First-principles data

Ga4Te2SeS [P3m1, no. 156], -2.4% biaxial strain parallel to (0001) by PET-MAD-S 1.6+D3(BJ) (machine-learned potential) → volume 25.5 Å^3/atom
HfZrTiN3 [P3m1] by PET-OMAD-S (machine-learned potential) → volume 10.8 Å^3/atom
RuTiBa2O6 [P4/mmm, no. 123] by SevenNet-0 (machine-learned potential) → lowest zone-center optical phonon frequency (negative if imaginary) -174.6 cm⁻¹
Ge3C [P-4m2], +3.6% shear strain between [100] and [001] by GGA-PBE → avg. NN distance r_NN 2.176 Å, minimum first-shell distance around C 2.103 Å, longest C bond length in the first coordination shell 2.144 Å
Pb2ZrTiO6 [Amm2] by GGA-PBE (remark: doubtful) → reciprocal of the direction-averaged inverse hole effective mass 0.613 m0
YReOs2Si2 [Cmmm], at 1.5 GPa by GGA-PBE → DOS within ~0.2 eV of E_F 0.711 states/eV per atom
AgMg14Sb [P-6m2, no. 187], uniaxial strain ε = -2% along [0001] by r²SCAN (remark: doubtful) → strain energy 2.437 meV/atom
Sn4Ge7Si [P3m1, no. 156] by rev-vdW-DF2 → calculated E_gap 0.00 eV
Bi3SbS3Te3, freestanding sheet, biaxial strain ε_∥ = -2% by GGA-PBE → reciprocal of the direction-averaged inverse hole effective mass 0.323 m0, strain energy 6.611 meV/atom, mean normal membrane stress (tension positive) -1.776 N/m
W2HfS3Se3, freestanding sheet, biaxial strain ε_∥ = +1.5% by HSE06@PBE → calculated E_gap 0.73 eV
NiPt2Fe [P4/mmm, no. 123] by TPSS → magnetic moment per atom 1.23 μB per atom
α-lanthanum metal, initialized in the P63/mmc phase by rSCAN → calculated E_gap 0.00 eV [experiment: band gap = 0 eV (a metal, no gap)]
NaNbO3 [R3m], -0.75% biaxial strain in the (0001) plane by GGA-PBE → a-axis length 5.589 Å, c-axis lattice parameter 7.013 Å, ρ 4.303 g/cm^3, longest O bond length in the first coordination shell 2.113 Å, lattice strain Δd/d_0 of the (0001) planes 0.630 % [experiment: unstrained NaNbO3 (orthorhombic, Pbcm): density = 4.55 g/cm³]
Ga3In4P2As5 [R3m, no. 160], -2.4% biaxial strain parallel to (0001) by GGA-PBE → lattice strain Δd/d_0 of the (0001) planes 1.258 %
bismuth antimonate [P2_1/c, no. 14], -4.5% biaxial strain parallel to (001) by GGA-PBEsol → a-axis length 5.486 Å, b-axis length 8.195 Å, c-axis lattice parameter 7.925 Å, ρ 7.687 g/cm^3, avg. NN distance r_NN 2.008 Å, minimum first-shell distance around O 1.904 Å
V3MoO6 [R3], +2.4% biaxial strain in the (0001) plane by r²SCAN → mean in-plane stress σ_∥ (positive = tensile) 5.174 GPa